Calculated properties

Within rev-vdW-DF2, a sheet of CrAsSe4 (space group #10) (1 layer thick) is found to have a vacuum work function of 5.72 eV. Within RPBE, neutral V_Sn in SnSiO4 (space group #113) (24-site supercell, all Δμ = 0 relative to the elemental phases) (remark: doubtful: it includes the strain energy of another functional's geometry) is found to have a formation enthalpy of 9.04 eV.